crystal & symmetry & functional & remark & site magnetic moment (max.) [μ_B] & μ_0M_s [T] & modulus of the electron spin polarization P(EF) [%] & lowest energy among non-FM spin configurations, referenced to FM [meV per magnetic atom] \\
\hline
KU2Se6 & Immm, no. 71 & r2SCAN+rVV10 & the magnetic order is undecided & 2.01 & 0.20 & 29 & 0.0 \\